Computed values

orthorhombic Cd₃SnS₂Se₂ [Cmmm], fixed Pb₃SnS₂Se₂ cell by r²SCAN -> lowest optical phonon at the zone centre (negative if imaginary) -120.9 cm⁻¹
hexagonal Sc₃Ir₂In₃ [P6̄2m], fixed Ti₃Ir₂In₃ cell by GGA-PBEsol -> density of states within about 0.2 eV of the Fermi level 0.603 states/eV per atom
tetragonal Na₃Pd [I4/mmm] by HSE -> energy of formation -0.06 eV/atom
trigonal Ga₂AlN₃ [P3m1], -1.5% strain applied along the [0001] axis by r²SCAN -> energy relative to the unstrained cell 3.235 meV/atom, uniaxial stress, positive in tension -6.107 GPa
rhombohedral LaPdGaZn [R3m] by HSE -> density of states within about 0.2 eV of the Fermi level 0.693 states/eV per atom, mean Fermi velocity 4.700 10⁵ m/s
orthorhombic HfZr₂VN₄ [Pmmm] by SevenNet-l3i5 (machine-learned potential) -> lowest optical phonon at the zone centre (negative if imaginary) 82.86 cm⁻¹
MnO2 [Pnnm], at 4.5 GPa by HSE (remark: doubtful) -> calculated band gap 1.13 eV; vs experiment: MnO2 (phase not stated) at ambient pressure: band gap 0.25 eV
trigonal PbHgSnS₃ [P3m1] by HSE (remark: doubtful: it includes the strain energy of another functional's geometry) -> energy of formation -0.28 eV/atom